Simulation summary

Ruddlesden-Popper O4Sr2Ti (I4/mmm, #139), +1% (001) biaxial strain by vdW-DF-cx -> harmonic mean of the directional hole effective masses 1.465 mₑ, E(ε) − E(0) 2.185 meV/atom, average in-plane stress (tensile positive) 2.677 GPa